monoclinic HfO2 (space group P21/c), interstitial N next to interstitial N, charge 0, C1 symmetry | HSE06 at r2SCAN's lattice | d(N–N) at the defect 1.109 Å